[DFT-r2SCAN] Mg2ZnS3 (space group Cc): density ρ = 2.70 g/cc, decomposition energy ΔEd (compound minus competing phases) = 29 meV atom⁻¹, cohesive energy (E_coh) = 3.70 eV/atom
[DFT-r2SCAN] (103)-oriented ZrAg2 surface (space group I4/mmm): γ_surf = 1.48 J m-2
[Meep, on r²SCAN with the gap of HSE06] InRhO3 (space group Pnma), gap: HSE06, wavelength: 193, period: 100, width: 30, height: 150: wire-grid polarizer extinction ratio at 193 nm = 32.6 dB, pass-axis transmittance of the wire grid at 193 nm = 26 %
[DFT-r2SCAN] Sc4N3 (space group C2/c): density ρ = 3.98 g/cc, decomposition energy ΔEd (compound minus competing phases) = 16 meV atom⁻¹, cohesive energy (E_coh) = 6.22 eV/atom, density of states at the Fermi level = 0.36 per eV per atom
[DFT-r2SCAN] TiFeRhAl (space group P42/mmc): bulk modulus = 191 GPa
[r²SCAN+rVV10] In3Ir5S12 (space group Imma): density ρ = 6.97 g/cc, decomposition energy ΔEd (compound minus competing phases) = 44 meV atom⁻¹, cohesive energy (E_coh) = 4.68 eV/atom
[r²SCAN+rVV10] (301)-oriented CsGa5Te8 surface (space group I-4m2) (remark: may be polar): γ_surf = 0.48 J m-2
[DFT-r2SCAN] AgTaO3 (silver tantalate) (space group R-3c), (02-21) surface plane: γ_surf = 1.00 J m-2
[HSE06, on the structure from r²SCAN, of the electrons alone, at long wavelengths] brookite titanium(IV) oxide (space group Pbca): HSE06 birefringence = 0.095, index of refraction calculated with HSE06 = 2.365 [experimental value: size of the birefringence 0.122 (brookite, single crystal, at 589 nm), refractive index 2.7 (brookite)]
[DFT-r2SCAN] Y2TeO6 (space group P321): density ρ = 5.42 g/cc, decomposition energy ΔEd (compound minus competing phases) = 12 meV atom⁻¹, cohesive energy (E_coh) = 5.84 eV/atom
[DFT-r2SCAN] WTe7O24 (space group R-3): tensile modulus = 253 GPa
[DFT-r2SCAN] La6AgIn3Se14 (space group P3): total magnetic moment per atom = 0.00 μB per atom
[DFT-r2SCAN] Sc6In2O (space group Fm-3m): shear elastic modulus = 43 GPa, tensile modulus = 110 GPa
[r²SCAN, intrinsic part, bands filled at 300 K] TiTa5C3N (space group P1): r2SCAN SHC = -508 ħ/e S/cm, unconventional spin Hall conductivity (r²SCAN, spin polarisation along the spin flow) = 426 ħ/e S/cm
[r²SCAN+rVV10] HgW2Te4 (space group R-3m): shear elastic modulus = 24 GPa, tensile modulus = 59 GPa
[r²SCAN+rVV10] Na2BiAsS4 (space group P1): average volume per atom = 23.4 Å3/atom
[HSEsol, of the electrons alone, at long wavelengths] CaScAsF2 (space group P3m1): n = 2.338, birefringence magnitude = 0.511
[DFT-r2SCAN] YWB4 (space group Pbam): calculated E_gap = 0.00 eV
[r²SCAN+U] Tl2PbVO4 (space group P21/m): bulk modulus = 25 GPa
[DFT-r2SCAN] (20-3)-oriented Ta5Nb4Ni28 surface (space group C2/m), treated as non-magnetic: γ_surf = 2.72 J m-2
[DFT (LDA)] Ir2Si (space group Fm-3m): formation energy per atom = -0.47 eV/atom
[DFT-r2SCAN] D019 Co3Pt (space group P63/mmc): shear elastic modulus = 97 GPa, tensile modulus = 255 GPa
[r²SCAN+rVV10] Cs6RbNaPb8 (space group Pa-3): bulk modulus = 12 GPa
[r²SCAN+rVV10] (10-10)-oriented Te4S surface (space group P3221): valence band maximum below the vacuum level = 5.07 eV